Computed values

Task: estimate the r²SCAN+rVV10 result for Fm-3m GdSb(100) on R-3m MgCN2(01-12), fit 2 (remark: this method failed a lab check: work of separation).
Answer: work of separation 0.520 J/m²

Q: What does r²SCAN+rVV10 give for CaMg2N2(10-11) deposited on CdSiAs2(110)?
A: The work of separation is 0.957 J/m², the shortest distance across is 1.73 Å and the interface dipole is -2.42 eV.

Q: What does r²SCAN+rVV10 give for the Mo(110)/Al-terminated Ti3AlC2(0001) interface?
A: The work of separation is 4.16 J/m², the work of adhesion (at most twice the metal's surface energy) is 4.16 J/m², the contact angle is 76.4 degrees and the spacing is 2.19 Å.

Q: What does r²SCAN+rVV10 give for Fm-3m Cu(111) on P6/mmm LaZn5(0001)?
A: The work of separation is 3.00 J/m², the shortest distance across is 2.31 Å and the contact potential is 0.111 eV.

Q: What does r²SCAN+rVV10 give for KLaO2(0001) deposited on cubic ZrO2(111)?
A: The work of separation is 0.301 J/m², the shortest distance across is 3.09 Å and the interface dipole is -1.63 eV.

Q: What does r²SCAN+rVV10 give for Ir(111) on CaSnO3(001) (orthorhombic perovskite structure) (remark: this method failed a lab check: a work of adhesion's change between two substrates)?
A: The work of separation is 1.83 J/m², the work of adhesion (at most twice the metal's surface energy) is 1.83 J/m² and the contact angle is 112 degrees.

Task: estimate the r²SCAN+rVV10 result for P-421c Pd4Se(100) on Fd-3m Si(100), fit 3 (remark: this method failed a lab check: work of separation).
Answer: work of separation 4.15 J/m²

Q: What does r²SCAN+rVV10 give for TaSe3(001) deposited on TiSb2(112)?
A: The work of separation is 0.698 J/m², the shortest distance across is 2.56 Å and the contact potential is 1.07 eV.

Task: estimate the r²SCAN+rVV10 result for ScS(100) deposited on In(001).
Answer: work of separation 0.892 J/m², shortest distance across 3.03 Å and contact potential -1.22 eV

Q: What does r²SCAN+rVV10 give for BiOBr(001) deposited on BeTe(110), lattice match 2?
A: The work of separation is 0.213 J/m², the shortest distance across is 3.75 Å and the interface dipole is 0.00375 eV.

Task: estimate the r²SCAN+rVV10 result for the Pb(001)/MoN(0001) interface.
Answer: work of separation 1.40 J/m², work of adhesion (at most twice the metal's surface energy) 0.933 J/m², contact angle 0 degrees and spacing 1.75 Å

Task: estimate the r²SCAN+rVV10 result for La4Ti3O12(0001) deposited on rhombohedral MoS2(0001).
Answer: work of separation 0.518 J/m², shortest distance across 3.15 Å and interface dipole -0.365 eV